{"formula": "amorphous SiO2 with 4.1 OH per nm²", "case": "band of the bend of OH bonded to Si (the highest in wavenumber of 3 such; one mode per cell) at the reacting site before the step O-H* + SiMe3(NEt2) → O-SiMe2(NEt2)* + CH4, 1.5 nm² cell", "xc": "rev-vdW-DF2", "remark": "such values missed their lab check in r2SCAN+rVV10; one small patch, and a learned potential made the glass", "harmonic vibrational wavenumber ν̃ [cm-1]": 1143}